Simulation summary

orthorhombic Zn8Au3Ba3 (Immm) by r2SCAN meta-GGA => dip position in the reflection spectrum 490 nm, dip reflectivity R_dip 47 %
orthorhombic Ga3Ir4Ti (Pmma) by r2SCAN meta-GGA => dip position in the reflection spectrum 480 nm, dip reflectivity R_dip 44 %
tetragonal Ir3NiHf4 (I4/mmm) by r2SCAN meta-GGA => dip position in the reflection spectrum 440 nm, dip reflectivity R_dip 36 %
orthorhombic Nb7Ta2Ti3 (Immm) by r2SCAN meta-GGA => dip position in the reflection spectrum 510 nm, dip reflectivity R_dip 48 %
monoclinic Cr7Se8 (C2/m) by r2SCAN meta-GGA => dip position in the reflection spectrum 520 nm, dip reflectivity R_dip 19 %
tetragonal In2Cu2PdNiTi2 (P-4m2) by r2SCAN meta-GGA => dip position in the reflection spectrum 460 nm, dip reflectivity R_dip 41 %
La2PtSe (R-3m) by r2SCAN+rVV10 => dip position in the reflection spectrum 580 nm, dip reflectivity R_dip 14 %
rhombohedral Al4PtThGe2 (R-3m) by r2SCAN meta-GGA => dip position in the reflection spectrum 400 nm, dip reflectivity R_dip 43 %
monoclinic YCaSr2S4 (P2/m) by r2SCAN meta-GGA => dip position in the reflection spectrum 680 nm, dip reflectivity R_dip 2 %
orthorhombic Mo2WV6 (Fmmm) by r2SCAN meta-GGA => dip position in the reflection spectrum 410 nm, dip reflectivity R_dip 53 %
TiPd6Al (P4/mmm) by r2SCAN meta-GGA => dip position in the reflection spectrum 400 nm, dip reflectivity R_dip 60 %
trigonal Ga4Zn2Ag2Mg3 (P-3m1) by r2SCAN meta-GGA => dip position in the reflection spectrum 660 nm, dip reflectivity R_dip 65 %